{"formula": "cubic yttrium sesquioxide", "case": "defect pair of Ge incorporated on the Y sublattice and Hf incorporated on the Y sublattice (Ge_Y–Hf_Y), charge 0, on the Y site with 6 O at 2.28 Å and the Y site with 6 O at 2.25 to 2.33 Å", "xc": "r2SCAN", "remark": "such values missed their lab check, which had only other elements", "Y 3d initial-state CLS (binding-energy scale, perfect-crystal reference) of one atom at a distance of 2.9 Å from the defect centre [eV]": 0.28, "Y 3d initial-state CLS (binding-energy scale, perfect-crystal reference) of one atom at a distance of 3.4 Å from the defect centre [eV]": 0.00, "Y 3d initial-state CLS (binding-energy scale, perfect-crystal reference) of one atom at a distance of 4.4 Å from the defect centre [eV]": -0.23, "Y 3d initial-state CLS (binding-energy scale, perfect-crystal reference) of one atom at a distance of 4.5 Å from the defect centre [eV]": -0.03, "Y 3d initial-state CLS (binding-energy scale, perfect-crystal reference) of one atom at a distance of 4.6 Å from the defect centre [eV]": -0.23, "Y 3d initial-state CLS (binding-energy scale, perfect-crystal reference) of one atom at a distance of 5.2 Å from the defect centre [eV]": 0.05}